Within r²SCAN with HSE06 band edges, the F_O defect in orthorhombic BaLu2O4 (Pnma, no. 62) (4c site (0.39, 0.25, 0.52)) is found to have an ε(0/+1) − Ev of 4.67 eV and an Ec − ε(0/+1) of 0.03 eV.

The Mg_Al defect in monoclinic InAl2Sb3 (Cc, no. 9) (4a site at (0.0, 0.25, 0.5)) was studied in hybrid DFT (HSE06), where its ε(-1/0) − Ev equals 0.03 eV and its Ec − ε(-1/0) equals 1.59 eV.

Within r²SCAN with HSE06 band edges, the V_Sn defect in tetragonal ordered MgSn0.5Si0.5P2 (I-4, no. 82) (remark: further charges may be stable) is found to have a ZPL energy for electron capture by the +1 charge state of 1.25 eV, a lattice reorganization energy λ (e⁻ capture, initial q = +1) of 0.60 eV, an average phonon energy ⟨ħω⟩ for electron trapping at a defect of charge +1 of 23 meV, a lower bound on the electron–phonon coupling strength (Huang–Rhys S) for electron capture at defect charge +1 of 25.7, a classical activation energy for non-radiative electron capture by a centre of charge +1 of 0.17 eV and a vertical emission energy for radiative electron capture by the +1 state of 0.65 eV.

Within DFT (r2SCAN), the (211) surface of Er5Mg24 (I-43m) (ending in 2 Mg over Er2Mg2 and, on the other side, ending in Er over 2 Mg) is found to have a γ_avg of 0.95 J/m^2 and a half the trace of the mean surface stress tensor (tensile positive) of 0.4 N/m.

The V_Cd defect in orthorhombic Cs2CdSn3Se8 (P2_12_12_1, no. 19) was studied in r²SCAN+rVV10 with HSE06 band edges (remark: further charges may be stable), where its ε(+1/+2) − Ev equals 0.41 eV, its Ec − ε(+1/+2) equals 1.60 eV, its ε(0/+1) − Ev equals 0.48 eV, its Ec − ε(0/+1) equals 1.54 eV, its ε(-2/0) − Ev equals 1.57 eV and its Ec − ε(-2/0) equals 0.44 eV.

Within DFT (r2SCAN), the neutral V_B defect in CrB-type niobium monoboride (boron chemical potential at its upper limit) is found to have an energy of formation of 3.1 eV.

A vanadium atom occupying a Te lattice site in rhombohedral Ba2SrTeO6 (R-3, no. 148) was studied in r²SCAN with HSE06 band edges (remark: further charges may be stable), where its ε(-1/+1) − Ev equals 1.73 eV, its Ec − ε(-1/+1) equals 3.55 eV, its ε(-2/-1) − Ev equals 4.06 eV and its Ec − ε(-2/-1) equals 1.22 eV.

Within hybrid DFT (HSE06), Cu_i–Si_Hf in m-hafnium(IV) oxide (remark: shallow levels aren't counted) is found to have a maximum stable charge of 3 e and a minimum stable defect charge q of -1 e.

The (10-11) surface of rhombohedral Pd3Tl2S2 (R-3m, no. 166) (PdTl termination above S and, on the other side, S termination above Pd2Tl) was studied in DFT (r2SCAN), where its γ_avg equals 0.81 J/m^2 and its half the trace of the mean surface stress tensor (tensile positive) equals 0.7 N/m.

The (10-1) surface of monoclinic Ca3Al2P4 (C2/c, no. 15) (Al termination above CaP, from the bulk band edges) was studied in DFT (r2SCAN), where its ionization potential equals 4.1 eV.

Within DFT (r2SCAN), the (201) surface of TaMo2B2 (P4/mbm) (ending in B over Mo) is found to have a γ_surf of 2.7 J/m^2.

The Tb_Sr defect in NZP-type SrZr4(PO4)6 was studied in r²SCAN with HSE06 band edges, where its zero-phonon line energy E_ZPL for capture of a hole by the defect with charge 0 equals 5.25 eV, its lattice relaxation energy for hole capture by the 0 charge state equals 0.75 eV, its mean energy of the phonons coupled to hole capture by a centre of charge 0 equals 94 meV, its classical activation energy for non-radiative capture of a hole by the defect with charge 0 equals 6.79 eV, its luminescence peak if a centre of charge 0 captures a hole radiatively equals 4.51 eV and its free-to-bound emission linewidth at 300 K (hole capture in charge state 0) equals 0.64 eV.